Q: What does PBEsol at r²SCAN's lattice give for the arsenic–sulfur complex (As_Si–S_C) in 4H-SiC (4H, q = +1, point group C3v)?
A: The ⟨d(S–Si)⟩ over 3 Si neighbors of the defect S is 2.149 Å.